When P<sub>Ge</sub> (site 5 of 5) in Sn<sub>6</sub>CGe<sub>5</sub> (P1, No. 1) (1 in 10) is calculated with AM05 (remark: doubtful: it includes the strain energy of another functional's geometry), the energy of substitution is 0.09 eV.
We ran PBEsol on S<sub>Se</sub> in HgGa<sub>4</sub>As<sub>4</sub>Se (R3m, No. 160) (1 in 4) (remark: doubtful) and found that its energy of substitution is -0.19 eV.
We ran r2SCAN on Se substituting for As (site 2 of 2) in In4Ga4As3Sb5 (P1) (1 in 6) (remark: doubtful) and found that its energy of substitution is -0.14 eV.
We ran PBEsol on Cd<sub>In</sub> in InGa<sub>5</sub>BAs<sub>7</sub> (R3m, No. 160) (1 in 4) and found that its energy of substitution is 0.45 eV.